The Ga_Si defect (site 4 of 5) in trigonal Ge7Si5 [P3m1] (1 in 15) was studied in PET-OMat-S (machine-learned potential), where its substitutional energy equals 0.2 eV.